DFT results

Calculations on 2H-MoTe2 (P63/mmc) with 12.5% of the Mo atoms replaced by V (1.6×10²¹ cm⁻³) (periodically doped layered bulk, dopants neutral, r2SCAN+rVV10 cell kept as before doping) with r2SCAN on r2SCAN+rVV10 geometries (remark: not checked against measurements) yield a difference in Fermi level depth in the valence band (with SOC minus without, undoped host, rigid bands, equal hole count) of -0.008 eV. Calculations on GaP (F-43m) with Be on 1.56% of the Ga sites (3.9×10²⁰ cm⁻³) (periodic array of neutral dopants, at the undoped r2SCAN lattice) with r2SCAN (remark: not checked against measurements) yield a difference in Fermi level depth in the valence band (with SOC minus without, undoped host, rigid bands, equal hole count) of 0.026 eV. Calculations on MgZnO2 (Pmc21) with 3.12% of the O sites occupied by F (1.3×10²¹ cm⁻³) (ordered alloy, periodic array of neutral dopants, site beside 2 Mg and 2 Zn, at the undoped r2SCAN lattice, site symmetry m) with r2SCAN (remark: not checked against measurements; another form is close in energy, and other methods may prefer it) yield a SOC-induced change in E_F − E_CBM (undoped host, rigid-band approximation, same electron concentration) of 0.000 eV. Calculations on bulk ZnO (P63mc) in which vanadium occupies 2.78% of the zinc positions (impurity density 1.2×10²¹ cm⁻³) (periodic arrangement of neutral dopant atoms, cell size and shape as in the undoped r2SCAN bulk) with r2SCAN (remark: not checked against measurements) yield a SOC-induced change in E_F − E_CBM (undoped host, rigid-band approximation, same electron concentration) of 0.001 eV.